| crystal | space group | case | theory | remark | result |
|---|---|---|---|---|---|
| hexagonal VB2 | - | (10-11) face, film thickness 11.7 Å | SevenNet-0 (machine-learned potential) | - | E_surf 1.95 J m-2 |
| LaIr3Zn2 | P6/mmm | neutral Zn interstitial, 36-atom cell, from the pure elements | HSE06 | doubtful: it includes the strain energy of another functional's geometry | formation energy -0.76 eV |
| inverse perovskite Sr3GeO | Pnma | - | HSE06 | - | theoretical electronic band gap 0.81 eV |
| Ti3NTe | Cmcm | neutral hydrogen interstitial defect (H_i), 30 atoms per supercell | PBEsol | - | DOS within ~0.4 eV of EF 0.678 states/eV per atom |